## initially bare tetragonal SrTiO3(001), TiO2-ended, after adsorbing 7.4 HCl per nm², 1.21 nm² cell
r²SCAN+rVV10 results
remark: a rebuilt layer, which a real surface needn't reach
mean net atomic charge (Bader) before modification, surface Ti that gains 1 added Cl neighbors: 2.29 e
mean Bader charge of surface Ti bonded to 1 added Cl, after modification: 2.30 e
dbb(Ti–O), mean over intact back bonds, before modification, surface Ti bonded to 1 added Cl: 1.929 Å
post-modification average Ti–O back-bond distance (unbroken bonds) at surface Ti sites with 1 added Cl: 1.968 Å

## non-crystalline Si2N2O with surface densities of 1.7 NH2, 3.4 OH and 3.4 NH per nm², after adsorbing 6.8 HCl per nm², surface unit cell of 1.18 nm²
r²SCAN+rVV10 results
remark: a rebuilt layer, which a real surface needn't reach; one patch of a glass that a learned potential made; the starting surface has a lower form
mean net atomic charge (Bader) before modification, surface N that gains 1 added H neighbors: -2.38 e
mean Bader charge of surface N bonded to 1 added H, after modification: -2.00 e
dbb(N–Si), mean over intact back bonds, before modification, surface N bonded to 1 added H: 1.761 Å
post-modification average N–Si back-bond distance (unbroken bonds) at surface N sites with 1 added H: 1.732 Å

## rearranged form of fluorinated α-Al2O3(1-102), with terminal F and bridging F, after adsorbing 6.6 HF per nm², surface unit cell of 1.22 nm²
r²SCAN+rVV10 results
remark: a rebuilt layer, which a real surface needn't reach
mean net Bader charge before modification, lifted surface Al atoms bonded to 2 added F atoms: 2.62 e
final mean Bader charge on lifted surface Al with 2 bonds to added F: 2.64 e
mean length of the intact back bonds to F, O before the modification (lifted surface Al bonded to 2 F of the added atoms): 1.818 Å
mean length of the intact back bonds to F, O after the modification (lifted surface Al bonded to 2 F of the added atoms): 1.819 Å

## HCl/4H-SiC(11-20) at 14.9 HCl nm⁻², from the clean surface, surface unit cell of 1.07 nm²
r²SCAN+rVV10 results
remark: a rebuilt layer, which a real surface needn't reach
mean net Bader charge before modification, lifted surface Si atoms bonded to 2 added Cl atoms: 2.76 e
final mean Bader charge on lifted surface Si with 2 bonds to added Cl: 2.93 e
average length on the unmodified surface of the back bonds to C that stay intact, for surface Si later lifted and bonded to 2 added Cl: 1.772 Å
mean d(Si–C) of intact back bonds after modification (lifted surface Si bearing 2 added Cl): 1.918 Å